Computed values

Compound	Symmetry	Theory	Result
CsCoPuCl6	C2	r²SCAN+U	⟨V$_{Bader}$⟩(Cs) 39.7 Å3; ⟨V$_{Bader}$⟩(Co) 10.8 Å3; ⟨V$_{Bader}$⟩(Pu) 20.7 Å3; ⟨V$_{Bader}$⟩(Cl) 33.3 Å3
Sr3Au	P4/mmm	r2SCAN meta-GGA	⟨V$_{Bader}$⟩(Sr) 38.6 Å3; ⟨V$_{Bader}$⟩(Au) 45.7 Å3
RbNa2UBr6	R3, no. 146	r²SCAN+U	⟨V$_{Bader}$⟩(Rb) 29.6 Å3; ⟨V$_{Bader}$⟩(Na) 10.0 Å3; ⟨V$_{Bader}$⟩(U) 23.6 Å3; ⟨V$_{Bader}$⟩(Br) 45.0 Å3
yttrium copper germanide (Y$_{2}$CuGe$_{2}$)	#12	r2SCAN meta-GGA	⟨V$_{Bader}$⟩(Y) 16.6 Å3; ⟨V$_{Bader}$⟩(Cu) 16.6 Å3; ⟨V$_{Bader}$⟩(Ge) 25.5 Å3
Ag2GeO4	Fddd	r2SCAN meta-GGA	⟨V$_{Bader}$⟩(Ag) 15.6 Å3; ⟨V$_{Bader}$⟩(Ge) 8.1 Å3; ⟨V$_{Bader}$⟩(O) 12.8 Å3
Sc3MnC3	Cmcm, no. 63	r2SCAN meta-GGA	⟨V$_{Bader}$⟩(Sc) 10.2 Å3; ⟨V$_{Bader}$⟩(Mn) 14.7 Å3; ⟨V$_{Bader}$⟩(C) 15.6 Å3
C$_{12}$H$_{16}$BrNO$_{3}$	#2	r²SCAN+rVV10	⟨V$_{Bader}$⟩(C) 8.1 Å3; ⟨V$_{Bader}$⟩(H) 6.4 Å3; ⟨V$_{Bader}$⟩(O) 16.5 Å3; ⟨V$_{Bader}$⟩(N) 11.5 Å3; ⟨V$_{Bader}$⟩(Br) 34.0 Å3
HgCo(CO3)2	R-3	r²SCAN+U	⟨V$_{Bader}$⟩(Hg) 17.6 Å3; ⟨V$_{Bader}$⟩(Co) 9.2 Å3; ⟨V$_{Bader}$⟩(C) 3.0 Å3; ⟨V$_{Bader}$⟩(O) 12.4 Å3
Sr$_{2}$Si$_{2}$O$_{5}$(OH)$_{2}$·H$_{2}$O	#43	r2SCAN meta-GGA	⟨V$_{Bader}$⟩(Sr) 16.9 Å3; ⟨V$_{Bader}$⟩(H) 1.5 Å3; ⟨V$_{Bader}$⟩(Si) 2.8 Å3; ⟨V$_{Bader}$⟩(O) 17.2 Å3
strontium palladium phosphide (SrPd$_{2}$P$_{4}$)	#70	r2SCAN meta-GGA	⟨V$_{Bader}$⟩(Sr) 19.0 Å3; ⟨V$_{Bader}$⟩(Pd) 19.7 Å3; ⟨V$_{Bader}$⟩(P) 18.5 Å3
intermetallic Y$_{2}$PtZn$_{2}$	#12	r2SCAN meta-GGA	⟨V$_{Bader}$⟩(Y) 16.9 Å3; ⟨V$_{Bader}$⟩(Pt) 28.2 Å3; ⟨V$_{Bader}$⟩(Zn) 22.2 Å3
Ti6FeGe2	P-62m	r2SCAN meta-GGA	⟨V$_{Bader}$⟩(Ti) 12.2 Å3; ⟨V$_{Bader}$⟩(Fe) 20.8 Å3; ⟨V$_{Bader}$⟩(Ge) 23.4 Å3
YSc$_{2}$IO$_{8}$	#65	r2SCAN meta-GGA	⟨V$_{Bader}$⟩(Y) 12.4 Å3; ⟨V$_{Bader}$⟩(Sc) 8.7 Å3; ⟨V$_{Bader}$⟩(I) 8.3 Å3; ⟨V$_{Bader}$⟩(O) 14.1 Å3
rubidium silver cobalt chloride (RbAgCoCl$_{4}$)	#11	r²SCAN+U+rVV10	⟨V$_{Bader}$⟩(Rb) 28.1 Å3; ⟨V$_{Bader}$⟩(Ag) 20.1 Å3; ⟨V$_{Bader}$⟩(Co) 12.0 Å3; ⟨V$_{Bader}$⟩(Cl) 30.1 Å3
Fe$_{2}$Te$_{4}$O$_{11}$	#14	r²SCAN+U	⟨V$_{Bader}$⟩(Fe) 8.2 Å3; ⟨V$_{Bader}$⟩(Te) 18.2 Å3; ⟨V$_{Bader}$⟩(O) 14.3 Å3
lutetium manganese gallium silicide (Lu$_{3}$Mn$_{3}$Ga$_{2}$Si)	#189	r2SCAN meta-GGA	⟨V$_{Bader}$⟩(Lu) 15.6 Å3; ⟨V$_{Bader}$⟩(Mn) 16.5 Å3; ⟨V$_{Bader}$⟩(Ga) 24.9 Å3; ⟨V$_{Bader}$⟩(Si) 22.6 Å3
Y$_{4}$GeAs$_{2}$	#122	r2SCAN meta-GGA	⟨V$_{Bader}$⟩(Y) 17.0 Å3; ⟨V$_{Bader}$⟩(Ge) 34.3 Å3; ⟨V$_{Bader}$⟩(As) 33.1 Å3
La6PdIn3	P21/m	r2SCAN meta-GGA	⟨V$_{Bader}$⟩(La) 27.3 Å3; ⟨V$_{Bader}$⟩(Pd) 32.1 Å3; ⟨V$_{Bader}$⟩(In) 36.7 Å3
potassium iron chromium sulfide (KFeCrS$_{3}$)	#11	r2SCAN meta-GGA	⟨V$_{Bader}$⟩(K) 20.9 Å3; ⟨V$_{Bader}$⟩(Fe) 11.6 Å3; ⟨V$_{Bader}$⟩(Cr) 9.8 Å3; ⟨V$_{Bader}$⟩(S) 27.3 Å3
Ac2N2Te	C2/c	r2SCAN meta-GGA	⟨V$_{Bader}$⟩(Ac) 24.6 Å3; ⟨V$_{Bader}$⟩(N) 14.6 Å3; ⟨V$_{Bader}$⟩(Te) 42.5 Å3
CsOs(PO4)2	P-3	r2SCAN meta-GGA	⟨V$_{Bader}$⟩(Cs) 37.4 Å3; ⟨V$_{Bader}$⟩(Os) 10.5 Å3; ⟨V$_{Bader}$⟩(P) 2.9 Å3; ⟨V$_{Bader}$⟩(O) 15.8 Å3
intermetallic Sc$_{6}$MgAl$_{3}$	#11	r2SCAN meta-GGA	⟨V$_{Bader}$⟩(Sc) 15.2 Å3; ⟨V$_{Bader}$⟩(Mg) 20.4 Å3; ⟨V$_{Bader}$⟩(Al) 32.6 Å3
potassium hafnium oxide (K$_{2}$Hf$_{2}$O$_{5}$)	#52	r2SCAN meta-GGA	⟨V$_{Bader}$⟩(K) 18.5 Å3; ⟨V$_{Bader}$⟩(Hf) 10.3 Å3; ⟨V$_{Bader}$⟩(O) 15.5 Å3
stannite-type Cu2CoSiS4	-	r2SCAN meta-GGA	⟨V$_{Bader}$⟩(Cu) 13.3 Å3; ⟨V$_{Bader}$⟩(Co) 13.0 Å3; ⟨V$_{Bader}$⟩(Si) 6.3 Å3; ⟨V$_{Bader}$⟩(S) 23.7 Å3